Calculated properties

According to MACE-MPA-0 (machine-learned potential), ordered Co$_3$Si$_{1.5}$Ge$_{0.5}$ (space group #8) has a bulk elastic modulus of 197 GPa. At the r2SCAN level, a (110) film of Ti4MnIr (about 8 Å thick, with Cu for the outermost Ir) shows a DOS within ~0.2 eV of E$_F$ of 0.810 states/eV per atom. At the r2SCAN level, SnSi$_3$CGe$_3$ (space group #25) shows a DOS within ~0.4 eV of E$_F$ of 0.124 states/eV per atom. At the HSE06 level, the (110) surface of ScZrRh2 (space group Fm-3m) (6.8 Å film) (remark: doubtful: it includes the strain energy of another functional's geometry) shows a surface energy γ of 1.60 J/m^2. According to r2SCAN, the (101) surface of ZrTa2Al4 (space group I4/mmm) (8.4 Å film) has a calculated band-gap energy of 0.00 eV. According to r2SCAN+D3(BJ), Ti$_3$Rh$_2$In$_3$ (space group #189) has a DOS within ~0.4 eV of E$_F$ of 0.583 states/eV per atom. At the r2SCAN+D4 level, neutral $\mathrm{v_{O}}$ (next to 3 Al and 1 Cu) in CuInAl$_4$O$_8$ (space group #216) (28 atoms per supercell) shows a calculated largest E$_g$ near the Fermi energy of 1.176 eV and a calculated highest occupied to lowest unoccupied eigenvalue gap of 1.176 eV. At the PBEsol level, LaY$_4$Al$_2$(10$\bar{1}$1) (space group #166) (thickness t = 4.5 Å) shows a calculated band-gap energy of 0.00 eV. At the LDA level, Cu2HgSiTe2S2 (space group Fmm2) (remark: doubtful: it includes the strain energy of another functional's geometry) shows an energy relative to the composition-weighted average of Cu$_2$HgSiTe$_4$ and Cu$_2$HgSiS$_4$ in their I$\bar{4}$2m forms of 55.78 meV/atom. At the MS-B86bl level, Cu$_8$Sn (space group #139) (remark: doubtful) shows a DOS within ~0.2 eV of E$_F$ of 0.274 states/eV per atom. According to vdW-DF-cx, a neutral Hg vacancy (site 1 of 2) in Cd2HgSeTe2 (space group P3m1) (36-atom cell, from the pure elements) (remark: doubtful: it includes the strain energy of another functional's geometry) has a formation energy E$_f$ of 1.50 eV. According to r2SCAN, Sr$_2$Mg$_5$In$_3$ (space group #115) has a lattice parameter a of 4.678 angstrom and a unit cell dimension c of 13.12 angstrom. According to r2SCAN+rVV10, ordered In$_{0.8}$Al$_{0.2}$As(100) (space group #82) (thickness t = 14.2 Å) has a VBM depth below vacuum of 4.86 eV. At the LDA level, the (001) surface of U2RuC2 (space group I4/mmm) (12.3 Å film) (remark: doubtful) shows a magnetic moment of 0.19 Bohr magnetons per atom. According to r2SCAN, Hf$_4$NO (space group #14) has a formation energy per atom of -1.62 eV per atom. At the r2SCAN+SOC level, SrAu$_2$ZnSn(100) (space group #119) (thickness t = 11.0 Å) shows an E$_{vac}$ − E$_F$ of 3.88 eV. According to vdW-DF2, a (110)-oriented slab of Ba$_4$Mg$_5$Y (thickness ≈ 12 Å, indices referred to the ordered cell, La substituted for the outermost Ba) has an E$_{vac}$ − E$_F$ of 3.56 eV. At the PBEsol level, CuPt-ordered InP$_{0.5}$As$_{0.5}$(11$\bar{2}$0) (thickness t = 6.3 Å) shows a VBM depth below vacuum of 5.06 eV. At the MS-B86bl level, Ru$_3$Ir (space group #59) shows a calculated band-gap energy of 0.00 eV. According to r2SCAN+rVV10, neutral $\mathrm{v_{Te}}$ (next to 2 Cd and 2 Zn) in CdZn$_2$Te$_3$ (space group #20) (24-atom cell, chemical potentials of the pure elements) has a formation energy E$_f$ of 2.81 eV. At the LDA level, AuSn(100) (space group #62) (thickness t = 4.3 Å) (remark: doubtful: it includes the strain energy of another functional's geometry) shows a surface energy γ of 0.77 J/m^2. At the WC level, the (100) surface of SrMgZn2F8 (space group Cmmm) (10.1 Å film) shows a VBM depth below vacuum of 8.13 eV. At the r2SCAN+rVV10 level, Hf$_5$Ru$_4$Ni(110) (space group #123) (thickness t = 6.8 Å) shows a calculated band-gap energy of 0.00 eV. According to LDA, Au$_3$Zn (space group #187) has a calculated band-gap energy of 0.00 eV.